compound	space group	system	functional	remark	ratio of the second-largest to the largest principal plasma energy
Cu2ZnGeTe4	I-42m, no. 121	wavelength: 250, thickness: 10	PBEsol	only rough, in a semimetal	1
ordered Sn0.5Ge0.5	F-43m, no. 216	-	r2SCAN+rVV10	only rough, in a semimetal	1